compound & symmetry & system & functional & remark & result \\
\hline
4H-silicon carbide & - & pair made of vanadium at the silicon position and sulfur at the carbon position, 4H phase, net charge +2, total spin 1/2, k sites of the carbon and silicon sublattices, approximate point group Cs & HSE & - & net spin on all the C atoms -0.03 electrons; net spin on all the S atoms 0.00 electrons; net spin on all the Si atoms 0.04 electrons; net spin on all the V atoms 0.98 electrons \\
cassiterite (tin dioxide) & - & carbon at the oxygen position (C$_\text{O}$), +3 charge state, S = 1/2, symmetry close to C1 & DD-PBE0 on HSE06 geometries & this charge is never the stable one; a lower, rearranged state exists & net spin on all the C atoms 0.49 electrons; net spin on all the O atoms 0.38 electrons; net spin on all the Sn atoms 0.13 electrons \\
monoclinic ZrO2 & P21/c & C on O's site next to Mg on Zr's site, charge +1, spin 1/2, on the O site with 3 Zr at a mean 2.09 Å, about C1 symmetry & r2SCAN on HSE06 geometries & this charge is never the stable one & net spin on all the C atoms 0.53 electrons; net spin on all the Mg atoms 0.08 electrons; net spin on all the O atoms 0.25 electrons; net spin on all the Zr atoms 0.14 electrons \\
monoclinic HfO2 & P21/c & C on O's site next to W on Hf's site, charge -1, spin 1/2, on the O site with 4 Hf at a mean 2.20 Å, about C1 symmetry & DD-PBE0 on HSE06 geometries & - & net spin on all the C atoms -0.05 electrons; net spin on all the Hf atoms 0.02 electrons; net spin on all the O atoms 0.21 electrons; net spin on all the W atoms 0.82 electrons \\
β-silicon nitride & No. 176 & pair made of hafnium at the silicon position and carbon at the silicon position (Hf$_\text{Si}$–C$_\text{Si}$), +1 charge state, S = 1/2, symmetry close to C1 & PBEsol on HSE06 geometries & - & net spin on all the C atoms 0.00 electrons; net spin on all the Hf atoms 0.00 electrons; net spin on all the N atoms 0.97 electrons; net spin on all the Si atoms 0.03 electrons \\